Calculated properties

The (100) surface of Ga3NPSb (Imm2, orthorhombic) (5.5 Å film) was studied in LDA, where its surface energy γ equals 0.77 J/m².
Within r2SCAN, the (100) surface of AgCu2Al (Pmmn, orthorhombic) (4.3 Å film) is found to have a surface energy γ of 1.21 J/m².
The (11-20) surface of BaSr2Mg2In2 (R-3m) (10.4 Å film) was studied in r2SCAN, where its surface energy γ equals 0.65 J/m².
Within HSE06, the (001) surface of Ba3Ga2Si4 (C2/m, monoclinic) (8.8 Å film) (remark: doubtful: it includes the strain energy of another functional's geometry) is found to have a surface energy γ of 0.53 J/m².
The (001) surface of PtPS (P2_13, cubic) (11.6 Å film) was studied in PBEsol, where its surface energy γ equals 0.40 J/m².
The (11-20) surface of ScZr2Rh4Zn (R-3m, rhombohedral) (11.2 Å film) was studied in HSE06 (remark: doubtful: it includes the strain energy of another functional's geometry), where its surface energy γ equals 1.76 J/m².
Within r2SCAN, the (101) surface of CaZn4Al2 (I4/mmm) (4.1 Å film) is found to have a surface energy γ of 0.98 J/m².
The (110) surface of Y2PdGe (P2_1/m, monoclinic) (10.0 Å film) was studied in r²SCAN+SOC (remark: doubtful: it includes the strain energy of another functional's geometry), where its surface energy γ equals 1.61 J/m².